DFT results

We ran LAK on r2SCAN geometries on an O atom (bonded to 4 Zn; 4.00 Å from the defect) at interstitial H (charge +1; as a hydroxyl; nearest metals Zn at 2.4 Å, Zn at 2.6 Å, Zn at 3.1 Å, Ga at 3.1 Å and Zn at 3.1 Å) in amorphous ternary oxide containing gallium and zinc in a mole ratio of 1 to 5 (remark: such values missed their lab check; a learned potential made the glass) and found that its nuclear quadrupole coupling constant C_Q of ¹⁷O is 1.95 MHz.
When the reaction Al* + 3 F* + 3 HBr(g) → Al vacancy + AlBr3(g) + 3 HF(g) at a top Al atom (originally bonded to 5 F) on α-phase AlF3(11-20) (simulation cell with a 1.39 nm² cross-section parallel to the surface) is calculated with r2SCAN+rVV10 (remark: this method missed its lab check on which materials etch), the energy change of the overall reaction per etched atom is 4.95 eV.
When a free-standing 1.44 nm thick (110) film of RuSi in Pm-3m (7 atomic layers) is calculated with r²SCAN (remark: this method missed its lab check on elements' work functions), the electron work function is 4.96 eV.
When polar orthorhombic (Pca21) HfO2 with S on 3.12% of the anion sites (stress-free, Hf32O62S2 cell, uniform polarization reversal with oxygen crossing the cation planes, through Pbcm) is calculated with LDA (remark: not checked against measurements), the ferroelectric switching barrier is 119.7 meV per formula unit, the energy difference between the reversed and initial states at fixed dopant positions is 0.1 meV per formula unit and the Psp (half the switching charge along c) is 60.6 μC/cm².
We ran harmonic transition-state theory on RPBE//rev-vdW-DF2 on the reaction SiCl* → Cl* + Si* on Si-terminated tetragonal WSi2(112) precovered with 14.5 Si per nm² (1.24 nm² of surface per periodic cell) (remark: the surface itself rearranges; the search may have missed a lower arrangement of the layer) and found that its log₁₀(k_−1/s⁻¹), reverse step, per site with θ = 1 for each reacting adsorbate, T = 300 °C is 1.5.
We ran RPBE on hafnium nitride in Fm-3m, no. 225 (tensile axis ∥ [110], all other σij = 0) (remark: past the first instability in r2SCAN) and found that its true tensile stress σ at ε = 35% is 40.8 GPa, its true tensile stress σ at ε = 37.5% is 40.5 GPa and its true tensile stress σ at ε = 40% is 40.0 GPa.
When an In atom (with a share of the trapped electrons; neighbours O at 2.07, 2.19, 2.25, 2.29 and 2.43 Å; nearest metal In at 2.86 Å; 2.15 Å from the defect) at an O vacancy holding one H (charge -1; as H on metal; the missing O was bonded to 3 In and 1 Ga; nearest metals In at 1.9 Å, Ga at 2.1 Å, In at 2.1 Å, In at 2.6 Å and In at 3.3 Å) in amorphous In-Ga oxide (In:Ga = 2:1) is calculated with LAK ΔSCF on r2SCAN geometries (remark: not checked against measurements; a learned potential made the glass; the structure isn't a minimum in HSE06; it may ionize in a larger cell; metals trap two of the electrons, and in HSE06 such forms are almost never as stable as charge +1; without the cell's charged background, about 0.2 eV higher per unit of positive charge), the indium 3d core-level binding energy minus its mean value in the film without defects is -0.62 eV.
When an In atom (bonded to 6 O at 2.06 to 2.51 Å) in a-InGaZnO (In:Ga:Zn = 3:2:1) (defect-free quenched configuration #5) is calculated with LAK on r2SCAN geometries (remark: such values missed their lab check, which had only other elements; a learned potential made the glass), the ¹¹⁵In quadrupolar coupling constant C_Q is -220 MHz.